Within RPBE ΔSCF on r²SCAN+rVV10 geometries, a surface Ir atom (bonded to 9 Ir, and to In of the adsorbate; level with the adsorbate-free surface's top heavy atom) beside intact adsorbed InCl3 on clean Ir(111) surface (adsorbate coverage of 0.98 per nm²) (remark: its lab check passed, but had no case like this; at best metastable, as a reacted form is lower) is found to have an Ir 4f7/2 binding energy (referenced to the Fermi level, calibrated to one measured line) of 60.45 eV and an Ir 4f7/2 BE shift from the substrate signal of -0.36 eV.